formula  system  functional  remark  O K-edge NEXAFS onset shift referenced to the same atom without the defect [eV]  O K-edge XAS centroid shift vs. the same atom in the defect-free structure [eV]
amorphous Ga-Zn oxide (Ga:Zn = 1:5)  O atom (of a hydroxyl; neighbours Zn at 2.00 Å (which has 4 O), Zn at 2.11 Å (4 O), Zn at 2.14 Å (4 O); H at 0.972 Å; 0.97 Å from the defect) at interstitial H (charge +1; as a hydroxyl; nearest metals Zn at 2.4 Å, Zn at 2.5 Å, Zn at 2.5 Å, Zn at 2.6 Å and Zn at 2.6 Å)  r2SCAN with half a core hole  such values missed their lab check; a learned potential made the glass  1.98  1.27
amorphous In-Zn-O with In:Zn = 1:5  O atom (neighbours Zn at 1.99 Å (which has 4 O), Zn at 2.02 Å (4 O), Zn at 2.02 Å (4 O), In at 2.21 Å (5 O); 2.44 Å from the defect) at an O vacancy (charge +2; the missing O was bonded to 2 In and 2 Zn; nearest metals Zn at 2.0 Å, In at 2.4 Å, Zn at 2.6 Å, In at 2.9 Å and Zn at 3.3 Å)  r2SCAN with a full core hole  such values missed their lab check; a learned potential made the glass  -0.37  0.12
low-density a-InGaZnO₄ (ρ = 4.75 g/cm³)  O atom (neighbours Ga at 1.87 Å (which has 4 O), In at 2.07 Å (5 O), In at 2.24 Å (6 O); 1.81 Å from the defect) at an O vacancy (charge +2; the missing O was bonded to 2 In and 1 Ga; nearest metals Ga at 2.1 Å, In at 2.3 Å, In at 3.2 Å, In at 3.2 Å and Zn at 4.0 Å)  LAK with a full core hole on r2SCAN geometries  such values missed their lab check; a learned potential made the glass; includes a lasting rearrangement of the glass  0.37  0.04
amorphous In-Ga-Zn-O (In:Ga:Zn = 2:1:1)  O atom (neighbours Ga at 1.82 Å (which has 4 O), In at 2.25 Å (6 O), In at 2.31 Å (6 O), In at 2.39 Å (6 O); 2.19 Å from the defect) at an O vacancy (charge +2; the missing O was bonded to 2 In and 1 Ga; nearest metals In at 2.0 Å, In at 2.3 Å, Ga at 2.5 Å, In at 3.1 Å and In at 3.4 Å)  LAK with a full core hole on r2SCAN geometries  such values missed their lab check; a learned potential made the glass; includes a lasting rearrangement of the glass  -0.02  -0.49
amorphous In-Ga-O with In:Ga = 2:1  O atom (neighbours Ga at 1.89 Å (which has 6 O), In at 2.23 Å (6 O), In at 2.26 Å (6 O), In at 2.28 Å (4 O); 3.51 Å from the defect) at an O vacancy (charge 0; the missing O was bonded to 2 In and 2 Ga; nearest metals In at 1.7 Å, Ga at 1.7 Å, In at 2.1 Å, Ga at 2.9 Å and Ga at 3.6 Å)  r2SCAN with half a core hole  such values missed their lab check; a learned potential made the glass; includes a lasting rearrangement of the glass  -0.79  0.11
amorphous In-Ga-Zn oxide (In:Ga:Zn = 1:3:6)  O atom (neighbours Zn at 1.85 Å (which has 3 O), Ga at 1.96 Å (5 O), Zn at 1.98 Å (4 O), Zn at 2.10 Å (4 O); 3.27 Å from the defect) at an O vacancy (charge 0; the missing O was bonded to 4 Zn; nearest metals Zn at 1.6 Å, Zn at 1.8 Å, Zn at 1.9 Å, Zn at 2.6 Å and Ga at 3.5 Å)  r2SCAN with a full core hole  such values missed their lab check; a learned potential made the glass  -0.13  0.13
amorphous In-Ga-Zn-O (In:Ga:Zn = 2:1:3)  O atom (neighbours Zn at 2.04 Å (which has 5 O), In at 2.07 Å (4 O), In at 2.12 Å (5 O), Zn at 2.14 Å (5 O); 2.73 Å from the defect) at an O vacancy (charge 0; the missing O was bonded to 2 In and 1 Zn; nearest metals In at 1.7 Å, In at 2.2 Å, Zn at 2.4 Å, In at 3.0 Å and In at 3.1 Å)  r2SCAN with half a core hole  such values missed their lab check; a learned potential made the glass  -0.76  -0.10
amorphous Ga-Zn-O with Ga:Zn = 2:1  O atom (neighbours Ga at 1.86 Å (which has 4 O), Zn at 2.01 Å (4 O), Zn at 2.06 Å (4 O), Zn at 2.15 Å (4 O); 2.42 Å from the defect) at an O vacancy (charge +2; the missing O was bonded to 2 Ga and 1 Zn; nearest metals Zn at 1.9 Å, Ga at 2.5 Å, Ga at 2.8 Å, Ga at 2.8 Å and Ga at 3.2 Å)  r2SCAN with half a core hole  such values missed their lab check; a learned potential made the glass  0.03  -0.46